Computed values

| crystal | symmetry | system | theory | remark | result | expt. |
|---|---|---|---|---|---|---|
| trigonal PtPbZrS6 | P3m1, trigonal | in the ZrSnPtS6 lattice | r2SCAN+rVV10 | - | lowest optical phonon at the zone centre (negative if imaginary) 21.59 cm⁻¹ | - |
| rhombohedral Cu3Li2KP2 | R-3m, rhombohedral | - | DFT-PBEsol | without LO-TO splitting | highest zone-center phonon 405 cm-1 | - |
| rhombohedral ordered In0.8Al0.2P0.2Sb0.8 | R3m, rhombohedral | - | BLYP | doubtful: it includes the strain energy of another functional's geometry | formation energy -0.20 eV/atom | - |
| KAlO2 | P63/mmc | - | DFT-PBEsol | - | formation energy -2.47 eV/atom | KAlO2 (Pbca): formation enthalpy = -1141 kJ/mol (298 K) |
| monoclinic GaLi3P2O8 | C2/m, monoclinic | - | DFT-PBEsol | - | lowest optical phonon at the zone centre (negative if imaginary) 146.3 cm⁻¹; mean electronic relative permittivity 3.043; long-wavelength refractive index (mean over directions) 1.744 | - |
| TaAu | Pmma | - | PET-OMat-S (machine-learned potential) | - | volume 17.6 Å³/atom | - |
| Ag2CdSnSeS3 | Pm | - | DFT-PBEsol | - | shear modulus (Hill average) 11.78 GPa; Young's modulus (Hill average) 32.92 GPa; highest zone-centre vibration of the computed cell 328.6 cm⁻¹; energy of mixing from Ag2CdSnS4 and Ag2CdSnSe4 in the Pm structure 11.10 meV/atom; Poisson's ratio (Hill average) 0.397; longitudinal speed of sound in a polycrystal 3.630 km/s | - |
| rhombohedral TaCoO3 | R-3, rhombohedral | - | DFT-HSE06 | - | calculated band gap 1.89 eV | - |
| orthorhombic ordered Hf0.5Ti0.5PdW | Imm2, orthorhombic | +0.75% uniaxial strain parallel to [010] | DFT-r2SCAN | - | density of states within about 0.2 eV of the Fermi level 0.983 states/eV per atom; energy relative to the unstrained cell 0.928 meV/atom; uniaxial stress, positive in tension 1.965 GPa | - |
| ZrSi4C5 | P3m1 | - | PBEsol+SOC | doubtful | hole mass (harmonic mean over directions) 0.729 m_e | - |
| monoclinic ordered Cd0.5Hg0.5S0.5Te0.5 | Cm, monoclinic | - | BEEF-vdW | - | calculated band gap 0.00 eV | - |
| rhombohedral WHfAg2O6 | R-3, rhombohedral | - | r2SCAN+D3(BJ) | without LO-TO splitting | highest zone-center phonon 915 cm-1 | - |